OH-terminated α-cristobalite SiO2(101) bearing 4.9 single Si–OH groups per square nanometer, C atom (in C7H9O2Si; bonded to H and 2 C; one of 5 alike) of the adsorbed product of the step O-SiPh(OMe)2* + H2O → O-SiPh(OH)(OMe)* + MeOH (earlier: SiPh(OMe)3 binds at O-H and loses OMe as MeOH), surface coverage 0.61 nm⁻² by HSE06 ΔSCF on r2SCAN+rVV10 geometries (remark: not checked against measurements; the product may have lower forms) => core-level C 1s binding-energy shift (relative to C bonded to H and 2 C in gaseous SiPh(OMe)3, a mean over 2 such atoms) 0.11 eV